Task: estimate the transition-state theory on optB88-vdW//r2SCAN+rVV10 result for tricarbonyl(2,3-dimethylbutadiene)ruthenium adsorbed on a full inhibitor layer of ethanol (bound by EtOH → C2H5O* + ½ H2; 6.7 per nm²), less one molecule per cell, on clean (100) surface of TiN (1.78 nm² cell, gas at 10 Pa) (remark: not checked against measurements; its electronic state is in doubt; with estimated vibrations).
Answer: log₁₀ of the equilibrium fractional surface coverage of the undissociated molecule at 250 °C, reactions excluded -7.9

Q: What does transition-state theory on r2SCAN+rVV10 give for ethanol adsorbed on amorphous SiO2 with 4.1 OH per nm² (1.45 nm² cell, gas at 10 Pa) (remark: not checked against measurements; one patch of a glass that a learned potential made; the slab has a lower form)?
A: The log₁₀ of the equilibrium fractional surface coverage of the undissociated molecule at 250 °C, reactions excluded is -3.8.

Q: What does transition-state theory on optB88-vdW//r2SCAN+rVV10 give for MoCl5 adsorbed on a full inhibitor layer of 3-hexyne (bound by hexyne + H* → C6H11*; 2.7 per nm²), less one molecule per cell, on amorphous MoO3 with 4.1 OH per nm² (a model of molybdenum's native oxide) (1.46 nm² cell, gas at 10 Pa) (remark: not checked against measurements; one patch of a glass that a learned potential made; with estimated vibrations)?
A: The log₁₀ of the equilibrium fractional surface coverage of the undissociated molecule at 400 °C, reactions excluded is -7.4.

Task: estimate the transition-state theory on rev-vdW-DF2//r2SCAN+rVV10 result for H2 adsorbed on Cu2O(100) with 5.6 bridging OH per nm² (a model of copper's native oxide), carrying the product of O-H* + RuO4 → O-RuO3(OH)* (1.43 nm² cell, gas at 10 Pa) (remark: not checked against measurements; the precursor's own reaction is doubtful).
Answer: log₁₀ of the equilibrium fractional surface coverage of the undissociated molecule at 250 °C, reactions excluded -7.9

Task: estimate the transition-state theory on optB88-vdW//r2SCAN+rVV10 result for tetrakis(dimethylamido)hafnium adsorbed on a full inhibitor layer of butylamine (bound by BuNH2 → C4H11N*; 1.7 per nm²) on amorphous Si3N4 with surface densities of 4.3 NH2 and 4.3 NH per nm² (1.16 nm² cell, gas at 10 Pa) (remark: not checked against measurements; one patch of a glass that a learned potential made; the reference layer relaxed to a lower form; the slab has a lower form; with estimated vibrations).
Answer: log₁₀ of the equilibrium fractional surface coverage of the undissociated molecule at 250 °C, reactions excluded -6.9

Task: estimate the transition-state theory on rev-vdW-DF2//r2SCAN+rVV10 result for tricarbonyl(cycloheptatriene)molybdenum adsorbed on a full inhibitor layer of aniline (bound by aniline + OH* → C6H6N* + H2O; 4.5 per nm²), less one molecule per cell, on amorphous Al2O3 surface bearing 7.2 OH groups per nm² (1.11 nm² cell, gas at 10 Pa) (remark: not checked against measurements; one patch of a glass that a learned potential made; the slab has a lower form; with estimated vibrations).
Answer: log₁₀ of the equilibrium fractional surface coverage of the undissociated molecule at 250 °C, reactions excluded -9.0

Q: What does transition-state theory on optB88-vdW//r2SCAN+rVV10 give for TaCl5 adsorbed on a full inhibitor layer of aniline (bound by aniline → C6H6N* + ½ H2; 2.0 per nm²) on clean W(110) surface (1.48 nm² cell, gas at 10 Pa) (remark: not checked against measurements; the inhibitors move aside, over an unknown barrier; with estimated vibrations)?
A: The log₁₀ of the equilibrium fractional surface coverage of the undissociated molecule at 400 °C, reactions excluded is 0.0.

Q: What does transition-state theory on optB88-vdW//r2SCAN+rVV10 give for Si3H8 adsorbed on Si(100)-(2×1):H with one H per dimer atom (1.18 nm² cell, gas at 10 Pa) (remark: not checked against measurements)?
A: The log₁₀ of the equilibrium fractional surface coverage of the undissociated molecule at 250 °C, reactions excluded is -7.9.